Computed values

compound & system & method & remark & result \\
\hline
pristine TiN(100) & reaction 2 C8H17S* → C16H34S* + S* at a full inhibitor layer of 1-octanethiol (bound by OctSH → C8H17S* + ½ H2; 5.6 per nm²), supercell area of 1.78 nm² & transition-state theory on rev-vdW-DF2//r2SCAN+rVV10 & r2SCAN+rVV10 missed its lab check on layers' densities and losses; a higher saddle may lie on the way; other bonds change too; the products may lie far above their lowest places; with estimated vibrations & log10 of the reverse rate constant in s⁻¹ at 250 °C 3.4 \\
clean W(110) & reaction [C4H9S]* + MoO2Cl2 → Cl* + [C4H9S]MoO2Cl* at a full inhibitor layer of butanethiol (bound by BuSH → C4H9S* + ½ H2; 6.1 per nm²), 1.48 nm² supercell, gas pressure 10 Pa & transition-state theory on rev-vdW-DF2//r2SCAN+rVV10 & not checked against measurements; from a constrained structure, not a true saddle; the top may be a constrained point on the way into the layer; with estimated vibrations & log10 of the reverse rate constant in s⁻¹ at 400 °C -6.4; log10 of the reaction probability at 400 °C -20.3 \\
Ru(0001), with a quarter layer of O in hcp hollows (2×2) & reaction MoCl5 → MoCl4* + Cl* at a full inhibitor layer of aniline (bound by aniline → C6H6N* + ½ H2; 4.0 per nm²), 1.76 nm² cell, gas at 10 Pa & transition-state theory on r2SCAN+rVV10 & not checked against measurements; each molecule is taken to wait as the bound ion; from a constrained structure, not a true saddle; the top may be a constrained point on the way into the layer; with estimated vibrations & log10 of the reverse rate constant in s⁻¹ at 400 °C 10.0 \\